gas-phase ligand exchange WH2Cp2 + AlCl3 → WHCp2Cl + AlHCl2 by transition-state theory with Eckart tunneling on ωB97M-V//ωB97X-D3(BJ) (remark: not checked against measurements; the pair may be trapped as a complex) -> log10 k at 100 °C (high-pressure limit, k in cm³ molecule⁻¹ s⁻¹) -20.7, log10 k at 200 °C (high-pressure limit, k in cm³ molecule⁻¹ s⁻¹) -19.5, log10 k at 300 °C (high-pressure limit, k in cm³ molecule⁻¹ s⁻¹) -18.8, log10 k at 400 °C (high-pressure limit, k in cm³ molecule⁻¹ s⁻¹) -18.3
LaF₂ + F⁺ + 2e⁻ channel in the electron ionization of gas-phase LaF₃ by PBE0-D3(BJ)//ωB97X-D3(BJ) (remark: not checked against measurements) -> minimum energy thermochemically required for the reaction at 0 K 23.94 eV
amorphous In2O3, O atom (bonded to 4 In; 3.77 Å from the defect) at an O vacancy holding two H (charge +2; as one H on metal and a hydroxyl; the missing O was bonded to 4 In; nearest metals In at 1.9 Å, In at 2.2 Å, In at 2.3 Å, In at 2.5 Å and In at 3.7 Å) by HSE06 on r²SCAN geometries (remark: such values missed their lab check; a learned potential made the glass) -> C_Q (e²qQ/h) of ¹⁷O -3.14 MHz
B substituting for Si at the coincidence interface of C54 TiSi2(001) with Ta-terminated WC-type TaN(0001), substituting for Si 1.8 Å from the interface plane, one solute atom per 1.38 nm², matched at 7:19 surface cells, rotated by 4.2°, TaN strained by -1.2% and -1.8%, with a the shortest axis and c the longest by DFT-r2SCAN (remark: not checked against measurements; an idealized interface, with no sites tried inside the TaN; the host has moments that may be an artifact; the solute relaxes over 1 Å off that site) -> solute binding energy relative to a substitutional site in bulk TiSi₂, negative if bound -0.87 eV
hydroxylated α-Al2O3(0001), with 15.3 bridging OH per nm², band of the bend of OH bonded to two Al (the 4th highest in wavenumber of 4 such; 4 modes per cell) at the reacting site before the step O-H* + O-MoF5* → (O)2MoF4* + HF (earlier: MoF6 binds at O-H and loses F as HF), 1.4 nm² cell by DFT-PBEsol (remark: such values missed their lab check in r2SCAN+rVV10; less sure, as it couples to atoms that were held) -> intensity-weighted band centre (harmonic) 670 cm^-1
gaseous Rh(dmae)2, name: bis(2-dimethylaminoethoxo)rhodium by ωB97X-D3(BJ) -> Rh Hirshfeld charge 0.29 e, Hirshfeld charge on each 2-dimethylaminoethoxo ligand -0.14 e, Hirshfeld spin population on the Rh atom 0.79, Hirshfeld spin population on each 2-dimethylaminoethoxo ligand 0.11
amorphous 3:1:1 indium-gallium-zinc oxide, Ga atom (neighbours O at 1.83, 1.84 and 1.88 Å; nearest metal Ga at 3.16 Å; 1.89 Å from the defect) with the most spin in its sphere at an O vacancy (charge +1; the missing O was bonded to 2 In, 1 Ga and 1 Zn; nearest metals Ga at 1.9 Å, In at 2.4 Å, In at 2.5 Å, Zn at 2.5 Å and In at 3.6 Å) by LAK on r²SCAN geometries (remark: not checked against measurements; a learned potential made the glass; it may ionize in a larger cell; the isotropic part lacks core polarization; this form is never the stable one in HSE06) -> Ga-69 isotropic HFCC 1627 MHz, principal ⁶⁹Ga hyperfine coupling constant of smallest magnitude 1572 MHz, principal value of A(⁶⁹Ga) with the second-largest magnitude 1574 MHz, principal ⁶⁹Ga hyperfine coupling constant of largest magnitude 1734 MHz
alpha-gallia (R3̄c, No. 167), F in an interstitial position by r²SCAN with HSE06 band edges (remark: a lower state may be missing; the host's gap may be too narrow; the carriers probably lie mostly on the host's atoms) -> transition level (-/+) above Ev 2.35 eV, transition level (-/+) below Ec 2.28 eV
gas-phase ion-pair formation e⁻ + AsH2(iPr) → AsH(iPr)⁺ (rearranged) + H⁻ + e⁻ by r²SCAN-D4//ωB97X-D3(BJ) (remark: not checked against measurements) -> minimum energy thermochemically required for the reaction at 0 K 10.14 eV
monoclinic HfO2 (P21/c), interstitial C, net spin 1 μB at charge +1 and 0 μB at charge 0 by HISS (remark: the host also self-traps holes; from an extrapolated curve; such barriers missed their lab check, and real ones can be far lower) -> classical hole trapping barrier from configuration-coordinate potential energy curves, defect charge 0 before capture 1.92 eV
the reaction SiBr4* → SiBr3* + Br* on Mo(111) by RPBE//rev-vdW-DF2 (remark: it probably has a faster way to split; no saddle, as the path falls straight to the products; a reactant or product has no intact minimum; further bonds break past the saddle) -> maximum energy along the proposed reaction path, relative to the gas-phase reactant -2.26 eV
4H-SiC (P63mc), Be on C's site, 4H polytype, quasi-cubic (k) C site, charge -2 by DFT-r2SCAN -> distance of the beryllium atom from its nominal lattice position 0.02 angstrom
P-doped silica glass (PSG, atomic P/Si = 1/8, Si₃₂P₄O₇₄ supercell), one Kr atom, one amorphous cell, at the diffusion path's bottleneck, nearest atom 2.84 Å from its center in the gas-free matrix, minimum penetrant–matrix distance Kr–O 3.00 Å by PBE0-D3(BJ) on r²SCAN+rVV10 geometries (remark: not checked against measurements; the glass is a bond-switching model; bonds of the glass change; the gas only turns or shifts at the saddle; counted from a lower form of the glass) -> activation energy for permeation, from the gas phase to the top of the easiest path through the glass 1.54 eV, activation energy for diffusion, from the most stable site to the top of the easiest path through the glass 1.72 eV
bare bixbyite Y2O3(111), reaction Y* + H(Me2amd)(g) → Y(Me2amd)* + H* (on O) (Me2amd = N,N'-dimethylacetamidinate) at a top Y atom (originally bonded to 5 O), 1.94 nm² cell by rev-vdW-DF2//r²SCAN+rVV10 (remark: not checked against measurements; a state may be metastable) -> ΔE of ligand uptake -1.82 eV
polar o-HfO₂ co-doped on the cation sublattice with La (6.25%) and Nb (6.25%), (001) thin film under -2% epitaxial strain, equal biaxial, one Hf₂₈La₂Nb₂O₆₄ SQS supercell, single-domain, Cartesian 1 along the longest lattice vector of the polar cell, 3 along +P with fluorite as the zero of polarization by r²SCAN+rVV10 -> clamped-ion e33 0.67 C/m², e33^int -1.66 C/m², clamped-ion component C33 of the elastic tensor 460 GPa
reaction TiCpCl3(g) + 7/2 SiH4(g) → TiSi2(s) + 3/2 SiCl2(g) + 5/2 C2H4(g) + 9/2 H2(g) by ωB97M(2) with measured sublimation enthalpies and rev-vdW-DF2's formation energy of the solid (remark: the same calculation in ωB97M-V missed its lab check) -> 298 K reaction enthalpy 2.35 eV